{"formula": "GeSe(001)/PoO2(110) interface", "xc": "r²SCAN+rVV10 with HSE06 band edges", "remark": "this method missed its lab check", "conduction-band offset (GeSe minus PoO2) [eV]": 0.85}
{"formula": "GeSb2Te4(0001)/YOF(0001) interface", "xc": "r²SCAN+rVV10 with HSE06 band edges", "remark": "this method missed its lab check", "conduction-band offset (GeSb2Te4 minus YOF) [eV]": -3.77}
{"formula": "F-43m TaRuSb(110) on R3c BiAlO3(11-20)", "xc": "r²SCAN+rVV10 with HSE06 band edges", "conduction-band offset (TaRuSb minus BiAlO3) [eV]": -0.08}
{"formula": "hexagonal MoTe2(0001)/PbSe(100) interface", "xc": "r²SCAN+rVV10 with HSE06 band edges", "remark": "this method missed its lab check", "conduction-band offset (MoTe2 minus PbSe) [eV]": 0.39}